[PBE] FeB4 in Pnnm: electronic density of states near the Fermi level (within about 0.2 eV) = 0.329 states/eV per atom
[PBEsol] Au3Y3Se4S2 in R3 (remark: doubtful: it includes the strain energy of another functional's geometry): ΔE_mix vs. P3m1 AuYS2 and P3m1 AuYSe2 = -36.86 meV atom⁻¹
[PBE] Pb2SSe in R-3m, (11-20) surface, 4.2 Å film: electron affinity χ = 3.11 eV
[PBE] fcc Pd (001) surface, 5.8 Å film: calculated band gap = 0.00 eV; vs expt.: bulk Pd (Fm-3m): band gap = 0 eV (a metal, no gap)
[LDA] K4Na4SiGe3As8 in C2 (remark: doubtful: it includes the strain energy of another functional's geometry): formation energy from the elements = -0.32 eV atom⁻¹
[MACE-MPA-0 (machine-learned potential)] TiTaCoAl3 in Amm2: atomic volume = 14.9 Å³/atom
[PBEsol] Al2NP (11-20) surface in P3m1, 6.9 Å film: electron affinity χ = 3.82 eV
[HSE06] Li5NCl2 (11-20) surface in R-3m, 3.6 Å film: electron affinity χ = 1.71 eV